When Ca2LuCo7P3 [I-4m2] is calculated with MACE-MPA-0 (machine-learned potential), the lowest optical phonon at the zone centre (negative if imaginary) is 63.78 cm⁻¹.

When NdPd2Pb2 [I4/mmm] is calculated with PBEsol (remark: not the ground state; doubtful: a reported test of magnetic order or of stability may not show what is said of it), the net magnetic moment is 0.7 μB/atom.